Crystal	System	Method	Remark	Result
reaction Mo(N(CH3)2)2* → Mo(CH3NCH2)(N(CH3)2)* + H* on Mo(321)	-	optB88-vdW//rev-vdW-DF2	this method puts whole depositions too far uphill	reaction energy (each species adsorbed separately) -0.87 eV
bond scission of adsorbed BH3 that gives BH2* and H* on ruthenium (0001)	-	RPBE//rev-vdW-DF2	not checked against measurements	reaction energy (each species adsorbed separately) 0.12 eV
methylated a-SiO2 slab modeling SiOCH, bearing 2.8 Si-CH3 groups and 1.4 OH groups per nm²	reaction [C2H3O2]* + Ru(EtCp)2 → EtCp* + [C2H3O2]Ru(EtCp) (Ru(EtCp)2 = bis(ethylcyclopentadienyl)ruthenium) at a full inhibitor layer of acetic acid (bound by AcOH + OH* → C2H3O2* + H2O; 0.7 per nm²), 1.45 nm² cell	HSE06-D3(BJ)//r2SCAN+rVV10	not checked against measurements; one patch of a glass that a learned potential made; the slab may have a lower form	reaction energy (from the separated reactants to the separated products) 2.74 eV
the reaction Al(CH3)Cl2* → AlCl2* + CH3* on Cu(111)	-	r2SCAN+rVV10//rev-vdW-DF2	this method puts whole depositions too far uphill	reaction energy (each species adsorbed separately) 0.46 eV
reaction CH* → C* + H* on Si-terminated C49-TiSi2(021) (axes a < c < b)	-	optB88-vdW//rev-vdW-DF2	not checked against measurements	reaction energy (each species adsorbed separately) 0.15 eV
bond scission of adsorbed NHN that gives N2* and H* on iridium (111)	-	optB88-vdW//rev-vdW-DF2	not checked against measurements	reaction energy (each species adsorbed separately) -1.01 eV
decomposition of surface-bound SiHN(CH3)2 to SiN(CH3)2* and H* on Ru/Si-terminated CsCl-type RuSi (110)	-	r2SCAN+rVV10//rev-vdW-DF2	not checked against measurements	reaction energy (each species adsorbed separately) -0.03 eV
conversion of adsorbed CH2 and adsorbed oxygen into adsorbed CH and adsorbed OH on Rh(211)	-	optB88-vdW//rev-vdW-DF2	not checked against measurements	reaction energy (each species adsorbed separately) -0.53 eV
surface reaction Al(C2H5)2(ads) + RhF6(ads) → Al(C2H5)2F(ads) + RhF5(ads) on Al/Rh-terminated RhAl(110)	-	rev-vdW-DF2	this method puts whole depositions too far uphill	reaction energy (each species adsorbed separately) -4.13 eV